| Compound | Case | Functional | Remark | ΔBE(Hf 4f7/2) vs. the substrate peak [eV] | Hf 4f7/2 initial-state shift vs. the substrate line [eV] | Hf 4f7/2 core-level shift from the substrate line (final-state part only) [eV] |
|---|---|---|---|---|---|---|
| bare monoclinic-phase HfO2 (001) substrate | surface Hf atom (bonded to 6 O and H; 1.0 Å below the adsorbate-free surface's top heavy atom) beside reacted SiHMe3 (split into C3H9Si (on Hf and O) and H (on Hf)), adsorbed at an areal density of 0.95/nm² | r2SCAN ΔSCF on r2SCAN+rVV10 geometries | its lab check passed, but had no case like this; the surface is metastable, as it has a lower form; other products may be lower; less sure for a transition metal in a compound | -0.25 | -0.32 | 0.07 |